Simulation summary

aqueous cleavage of the Si-H bond of Si(OSiH3)3-H (a cluster model of silicon's native oxide) by HF with H3O⁺, associative route in 1 M pre-associated etchant with 3 extra explicit solvent waters by ωB97M-V/SMD//B3LYP-D4 (remark: this method missed its lab check) => ΔE‡_elec(gas) contribution to ΔG‡ (25 °C) 23.5 kJ/mol, implicit solvation term in ΔG‡ (25 °C) 0.8 kJ/mol, ZPE correction to the activation free energy at 25 °C 11.7 kJ/mol, thermal enthalpy correction to ΔG‡ (excluding ZPE) at 25 °C -1.9 kJ/mol, entropy term (-TΔS) of the free energy barrier at 25 °C 63.2 kJ/mol
missing N atom near the interface of an Al2O3 film on Al0.25Ga0.75N(0001), z = 4.0 Å into the Al0.25Ga0.75N from interface 1, Al0.25Ga0.75N Ga face (0001) against Al2O3, coordinated by 2 Al and 2 Ga by hybrid DFT (HSE06) (remark: one site in one model) => net spin polarization N↑ − N↓ in charge state -1 0.00 μB, shortest distance between neighboring atoms across the vacancy, Al-Ga, charge state -1 2.72 angstrom
a-InGaZnO (In:Ga:Zn = 1:3:2), O atom (bonded to 1 In, 1 Ga and 1 Zn; 3.07 Å from the defect) at an O vacancy holding one H (charge -1; as H on metal; the missing O was bonded to 1 In and 2 Ga; nearest metals Ga at 1.5 Å, Ga at 1.7 Å, In at 2.7 Å, Zn at 3.1 Å and In at 3.5 Å) by DFT (r2SCAN) (remark: such values missed their lab check; a learned potential made the glass; metals trap two of the electrons, and in HSE06 such forms are almost never as stable as charge +1) => ¹⁷O QCC (C_Q) 5.22 MHz, ηQ 0.21
manganese diffusion in the Cu lattice by RPBE (remark: the same calculation in r2SCAN missed its lab check) => energy of substitutional Mn relative to the lowest-energy Mn configuration there 0.00 eV, energy of the Mn_Cu–V_Cu pair relative to the most stable Mn state there 1.00 eV
OH-terminated amorphous HfO2 (6.7 OH nm⁻²), reaction PH2(tBu) → C4H10P* + H* (by P-H scission, with the H going to the surface's O; PH2(tBu) = (tert-butyl)phosphine), 1.19 nm² surface unit cell, gas-phase pressure of 10 Pa by transition-state theory on optB88-vdW//r²SCAN+rVV10 (remark: r2SCAN+rVV10 missed its lab check on sticking probabilities; one patch of a glass that a learned potential made; other bonds change too) => Arrhenius activation energy of the surface reaction starting from the adsorbed state at 250 °C 1.10 eV, lg(k/s⁻¹) for the reaction starting from the adsorbed state, 250 °C 1.6, lg(k_rev/s⁻¹), T = 250 °C 11.8, log10 of the forward rate per site in s⁻¹ at 250 °C, ignoring the reverse reaction -1.6
α-quartz SiO2(0001) with 9.7 geminal silanols per nm², C atom (bonded to 3 H and In; one of 3 alike) of intact adsorbed InMe3, coverage 0.70 per nm² by PBEsol ΔSCF on r²SCAN+rVV10 geometries (remark: not checked against measurements) => C 1s BE shift relative to C coordinated to 3 H and one In in trimethylindium (TMI) vapor -0.78 eV
monoclinic (P21/c) ZrO2 with La on 12.5% of the cation sites and compensating vacancies on 3.12% of the O sites, clamped to the polar phase's (001) plane at +2% biaxial strain, in its own lowest orientation, one quasi-random Zr28La4O62 cell by r²SCAN+rVV10 => mean BEC of La 4.30 e, mean BEC of Zr 5.25 e, mean BEC of O -2.65 e
amorphous InGaZnO4 generated with a cooling rate of 270 K/ps, O atom (bonded to 3 In; to 4 In without the defect; 3.50 Å from the defect) at interstitial H (charge -1; as H on metal; nearest metals Zn at 1.7 Å, In at 1.8 Å, Ga at 2.5 Å, Zn at 3.3 Å and Zn at 3.3 Å) by DFT (r2SCAN) (remark: such values missed their lab check; a learned potential made the glass; usually not the lowest form at this charge; the sign means little, as η is near 1) => ¹⁷O QCC (C_Q) -3.94 MHz, ηQ 0.97